Simulation summary

formula, case, theory, remark, core-level Al 2p3/2 binding-energy shift (relative to the substrate's own line) [eV]
AlN(0001) with 75% F coverage relative to the top-layer Al sites, "surface Al atom (bonded to 3 N, and to N of the adsorbate; 1.6 Å below the adsorbate-free surface's top heavy atom; one of 2 alike) beside intact adsorbed Hf(NMe2)4, adsorption density 1.00 nm⁻²", HSE06 ΔSCF on r2SCAN+rVV10 geometries, "its lab check passed, but had no case like this; the slab has an unscreened polarization field; partly dissociated, with a bond stretched by over 18%; the slab's own field lowers the top's lines by roughly 0.55 eV against the substrate's; a bond of the surface opens", 0.08
α-Al2O3 with a hydroxylated (1-102) facet carrying terminal OH at 4.1 nm⁻² and bridged OH at 4.1 nm⁻², "surface Al atom (bonded to 6 O; 1.7 Å below the adsorbate-free surface's top heavy atom) beside reacted HBr (split into Br (on Al) and H (on O)), adsorption density 0.82 nm⁻²", PBEsol ΔSCF on r2SCAN+rVV10 geometries, "its lab check passed, but had no case like this; other products may be lower", 0.29